DFT results

With DFT-r2SCAN, we obtain for Ba3Lu2Zn5O11 (F-43m) a first-neighbor distance r(Zn–O) of 1.93 angstrom, a first-neighbor distance r(Lu–O) of 2.20 angstrom and a first-neighbor distance r(Ba–O) of 2.77 angstrom.
With DFT-r2SCAN, we obtain for Zr3V3C (Fd-3m) a first-neighbor distance r(Zr–C) of 2.31 angstrom and a NN V–V separation of 2.61 angstrom.
Calculations on Co(OH)F (R3m) with r2SCAN+U+rVV10 yield a first-neighbor distance r(O–H) of 0.98 angstrom, a first-neighbor distance r(H–F) of 1.70 angstrom and a first-neighbor distance r(Co–O) of 2.03 angstrom.
Calculations on C₁₀H₁₄N₂O₅ (P1) with r2SCAN+rVV10 yield a first-neighbor distance r(H–O) of 0.97 angstrom, a first-neighbor distance r(H–N) of 1.03 angstrom, a first-neighbor distance r(C–H) of 1.09 angstrom, a first-neighbor distance r(C–O) of 1.23 angstrom, a NN C–C separation of 1.35 angstrom and a first-neighbor distance r(C–N) of 1.37 angstrom.
With DFT-r2SCAN, we obtain for AlHf₄N₂S (P6̄m2) a first-neighbor distance r(Hf–N) of 2.24 angstrom, a first-neighbor distance r(Hf–S) of 2.61 angstrom and a first-neighbor distance r(Al–Hf) of 2.94 angstrom.
Calculations on Fr2In2(Te4O10)(TeO3)2 (P-1) with DFT-r2SCAN yield a first-neighbor distance r(Te–O) of 1.86 angstrom, a first-neighbor distance r(In–O) of 2.16 angstrom and a first-neighbor distance r(Fr–O) of 3.07 angstrom.
With DFT-r2SCAN, we obtain for Y5Si2Sb (I4/mcm) a first-neighbor distance r(Y–Si) of 2.89 angstrom and a first-neighbor distance r(Y–Sb) of 3.29 angstrom.
Calculations on Sc4Pt3Zn (R-3m) with DFT-r2SCAN yield a first-neighbor distance r(Sc–Pt) of 2.79 angstrom and a first-neighbor distance r(Sc–Zn) of 2.87 angstrom.